Calculated properties

a-InGaZnO₄ at a low density of 5.53 g/cm³, O atom (bonded to 3 In; 3.35 Å from the defect) at interstitial H (charge -1; as H on metal; nearest metals Zn at 1.6 Å, In at 2.0 Å, Zn at 3.2 Å, Zn at 3.3 Å and In at 3.7 Å)
functional: HSE06 on r2SCAN geometries
remark: such values missed their lab check; a learned potential made the glass; usually not the lowest form at this charge
quadrupole coupling C_Q of ¹⁷O: 3.69 MHz